compound; space group; method; result; measured
aluminum nitride; P3m1; r2SCAN; "mass per unit volume 3.27 g/cm³; signed distance to the hull of all other phases (positive above) 14 meV atom⁻¹; atomization energy per atom 5.82 eV per atom"; AlN (wurtzite, P63mc): density = 3230 kg/m³ (300 K), cohesive energy = 5.83 eV per atom
zinc-blende boron phosphide; -; r2SCAN+rVV10; "mass per unit volume 2.98 g/cm³; signed distance to the hull of all other phases (positive above) -305 meV atom⁻¹; atomization energy per atom 5.42 eV per atom"; density = 2.97 g/cm³ (cubic), cohesive energy = 4.97 eV per atom (four-coordinate structure)
Ac2PdHg; Amm2; r2SCAN; "mass per unit volume 10.14 g/cm³; atomization energy per atom 3.56 eV per atom; D(EF) 0.736 per eV per atom"; -
PaH; Fm-3m; PBEsol; "mass per unit volume 13.58 g/cm³; signed distance to the hull of all other phases (positive above) 188 meV atom⁻¹; D(EF) 1.92 per eV per atom"; -
Co3TiO8; P21/c; r2SCAN; "mass per unit volume 5.43 g/cm³; signed distance to the hull of all other phases (positive above) 55 meV atom⁻¹; atomization energy per atom 5.08 eV per atom; D(EF) 0.14 per eV per atom"; -
NaTaO3; R3c; r2SCAN; "mass per unit volume 7.07 g/cm³; atomization energy per atom 6.41 eV per atom"; NaTaO3 (Pnma): density = 7.127 g/cm³ (single crystal)
ZnGa4Se5; P-3m1; r2SCAN; "mass per unit volume 4.82 g/cm³; signed distance to the hull of all other phases (positive above) 41 meV atom⁻¹; atomization energy per atom 3.23 eV per atom"; -
ReTcB4; Pmm2; r2SCAN; "mass per unit volume 9.97 g/cm³; signed distance to the hull of all other phases (positive above) 65 meV atom⁻¹; atomization energy per atom 6.83 eV per atom; D(EF) 0.29 per eV per atom"; -
dinickel boride; I4/mcm; r2SCAN; "mass per unit volume 8.32 g/cm³; signed distance to the hull of all other phases (positive above) -20 meV atom⁻¹; atomization energy per atom 5.45 eV per atom; D(EF) 0.57 per eV per atom"; density = 7.9 g/cm³ (CuAl2 type)
CuBe4; I4/m; r2SCAN; "mass per unit volume 3.87 g/cm³; signed distance to the hull of all other phases (positive above) 42 meV atom⁻¹; atomization energy per atom 3.87 eV per atom; D(EF) 0.16 per eV per atom"; -
MgHf(BO3)2; R-3; r2SCAN+rVV10; "mass per unit volume 5.48 g/cm³; signed distance to the hull of all other phases (positive above) 6 meV atom⁻¹; atomization energy per atom 6.93 eV per atom"; -
ZrCoGe; Pnma; r2SCAN; "mass per unit volume 7.90 g/cm³; signed distance to the hull of all other phases (positive above) -54 meV atom⁻¹; atomization energy per atom 5.44 eV per atom; D(EF) 0.64 per eV per atom"; -
CoSbSe; P213; r2SCAN; "mass per unit volume 7.96 g/cm³; signed distance to the hull of all other phases (positive above) 26 meV atom⁻¹; atomization energy per atom 3.54 eV per atom"; CoSbSe (marcasite type, Pnnm): density = 7.68 g/cm³ (298 K, X-ray density)
TlAgAlOF5; Imma; r2SCAN+rVV10; "mass per unit volume 5.62 g/cm³; signed distance to the hull of all other phases (positive above) 58 meV atom⁻¹; atomization energy per atom 4.27 eV per atom"; -
ordered Hf0.5Zr2.5N2; C2/m; r2SCAN; "mass per unit volume 7.93 g/cm³; signed distance to the hull of all other phases (positive above) 52 meV atom⁻¹; atomization energy per atom 6.96 eV per atom; D(EF) 0.48 per eV per atom"; -
Pt2ThSe4; P42/mmc; r2SCAN; "mass per unit volume 9.09 g/cm³; signed distance to the hull of all other phases (positive above) 21 meV atom⁻¹; atomization energy per atom 4.99 eV per atom"; -
InGa10N11; Imm2; r2SCAN; "mass per unit volume 6.23 g/cm³; signed distance to the hull of all other phases (positive above) 24 meV atom⁻¹; atomization energy per atom 4.37 eV per atom"; -
Y4N3; R-3m; r2SCAN; "mass per unit volume 5.44 g/cm³; signed distance to the hull of all other phases (positive above) 20 meV atom⁻¹; atomization energy per atom 6.07 eV per atom; D(EF) 0.22 per eV per atom"; -
TlCu2Se2; I4/mmm; r2SCAN; "mass per unit volume 7.64 g/cm³; signed distance to the hull of all other phases (positive above) -41 meV atom⁻¹; atomization energy per atom 3.30 eV per atom; D(EF) 0.44 per eV per atom"; -
K2NiZn6; P321; r2SCAN; "mass per unit volume 3.76 g/cm³; atomization energy per atom 1.76 eV per atom; D(EF) 0.408 per eV per atom"; -
RbInBr2; Pnma; r2SCAN+rVV10; "mass per unit volume 4.10 g/cm³; signed distance to the hull of all other phases (positive above) 18 meV atom⁻¹; atomization energy per atom 2.97 eV per atom"; -
Te4I; R-3m; rev-vdW-DF2; "mass per unit volume 6.30 g/cm³; signed distance to the hull of all other phases (positive above) 112 meV atom⁻¹; D(EF) 0.72 per eV per atom"; -
Be3SiO5; P21; r2SCAN; "mass per unit volume 3.03 g/cm³; atomization energy per atom 6.28 eV per atom"; -
AgCdBeInTe4; I-4; r2SCAN; "mass per unit volume 5.72 g/cm³; signed distance to the hull of all other phases (positive above) 31 meV atom⁻¹; atomization energy per atom 2.82 eV per atom"; -